HISS predicts that CGe2Si5 (I-42m) (+0.75% shear strain between [110] and [001]) has a theoretical lowest direct band-gap energy E_dir of 1.177 eV, a strain energy of 0.328 meV atom⁻¹ and a stress in shear of 0.807 GPa.

r²SCAN predicts that Mg2AsCl (P4/mmm) has an E_f of -1.11 eV/atom.

r²SCAN gives SnNa₂GeCl₆ (R3) a minimum optical phonon frequency ω_min at the Γ point (imaginary modes negative) of 41.93 cm⁻¹, an orientationally averaged electronic relative permittivity εr,∞ of 2.821 and a n∞ (orientational average) of 1.680.

WC predicts that ruthenium nickel gallium silicide (RuNiGaSi) (Pmmm) (on the lattice of RuNiGaAl) has an electronic density of states near the Fermi level (within about 0.2 eV) of 0.615 states/eV per atom, an average vF of 3.558 10⁵ m/s and a maximum local spin moment of 0.000 μ_B.